First-principles data

Formula	Case	Functional	Remark	Si 2p core-level binding-energy shift ΔE_B from the average peak position inside the pristine silicon [eV]
SiO2-covered Si(001) (model #3)	Si atom (bonded to 4 Si at 2.34 to 2.35 Å; 2.6 Å from the defect's centre; 8.8 Å into the Si from the interface) at interstitial H (charge -1; 8.9 Å into the Si from the interface) in a stack	HSE06 ΔSCF	atoms' shifts narrowly missed their lab check; one small model of the interface; the frozen core made Si's shifts 12% too large in test molecules	-0.60